Simulation summary

* Pca2_1 HfO2 (010) slab in vacuum (6 cation layers), polar along c, each face carrying 1 NH3 per 26 Å² surface cell: one-shot HSE06 on r2SCAN+rVV10 orbitals and geometries (remark: not checked against measurements; sensitive to the arrangement of H; the k-mesh can miss a band edge) E_ea averaged over the two sides 0.67 eV
* wurtzite GaN (P63mc), Fe on Ga's site next to Zn on Ga's site, charge -1, spin 5/2, about Cs symmetry, nucleus: Fe with 4 N at 1.92 to 1.98 Å, part of the defect and with the most spin: r2SCAN on HSE06 geometries (remark: transition-metal guests' couplings missed their lab check; the orbital term is left out, and may be large) ⁵⁷Fe Fermi contact coupling -10.7 MHz, anisotropic ⁵⁷Fe hyperfine coupling constant b (A∥ = a + 2b) -0.13 MHz
* bare θ-TaN(0001), ending in Ta, surface Ta atom (bonded to H and 3 N, and to O of the adsorbate; level with the adsorbate-free surface's top heavy atom) beside reacted hexafluoroacetylacetone (enol) (split into C5HF6O2 (on Ta) and H (on Ta)), at a coverage of 1.12/nm²: RPBE ΔSCF on r2SCAN+rVV10 geometries (remark: its lab check passed, but had no case like this; the surface is metastable, as it has a lower form; other products may be lower) E_B(Ta 4f7/2) − E_B(substrate Ta 4f7/2) -0.31 eV
* 4H-silicon carbide, complex of a Be atom occupying a Si lattice site and a vanadium atom occupying a Si lattice site, 4H polytype, charge -1, on the Si site with 4 C at 1.88 to 1.89 Å and the Si site with 4 C at 1.89 to 1.90 Å, atom: Be with 4 C at 1.86 to 2.05 Å, part of the defect: r2SCAN ΔSCF (remark: such values missed their lab check, which had only other elements) Be 1s core-level binding energy shift relative to substitutional Be on the Si site in charge state -2 0.77 eV
* a-InGaZnO (In:Ga:Zn = 1:2:1), O atom (bonded to 1 In, 1 Ga and 1 Zn; 3.10 Å from the defect) at interstitial H (charge -1; as a hydroxyl; nearest metals Zn at 2.5 Å, Ga at 2.5 Å, Ga at 2.6 Å, Zn at 2.9 Å and Ga at 3.1 Å): HSE06 on r2SCAN geometries (remark: such values missed their lab check; a learned potential made the glass; it may ionize in a larger cell; metals trap two of the electrons, and in HSE06 such forms are almost never as stable as charge +1; includes a lasting rearrangement of the glass) ¹⁷O NMR quadrupolar coupling parameter C_Q 5.03 MHz
* hydroxylated α-Al2O3(0001), with 15.3 bridging OH per nm², loss peak (mostly the O-H stretch of weakly hydrogen-bonded OH bonded to two Al) in the infrared difference spectrum (after less before, reacting groups only, field normal to the surface, 20 cm-1 line width) of the step O-SiMe3* + Al2Me6 → O-Al2Me5* + SiMe4 (earlier: SiMe3(NMe2) binds at O-H and loses NMe2 as HNMe2), 1.4 nm² cell: r2SCAN+rVV10 (remark: not checked against measurements; the product may have lower forms) per-cell reduction in infrared intensity I_IR, from peak height as a single-line equivalent 58 km/mol
* [TiO(H2PO4)2(H2O)3] = [Ti(H2PO4)2(OH)3(H2O)]⁻ + H⁺ in aqueous solution, ligand, in any protonation state: phosphate: r2SCAN-D4/SMD//B3LYP-D4 with no outer waters and a literature proton hydration energy (remark: the same calculation in ωB97M-V/SMD missed its lab check; the method's mean absolute error on like measurements is 4.0 log units) ionisation constant pKa at 25 °C -1.4
* the gas-phase oxidative addition Rh(EtCp) + CH3OH → RhH(CH3O)(EtCp): PW6B95-D3(BJ)//ωB97X-D3(BJ) (remark: the same calculation in ωB97M-V missed its lab check on activation energies) transition-state enthalpy relative to the separated reactants at 298 K for the triplet pathway 38.5 kJ mol⁻¹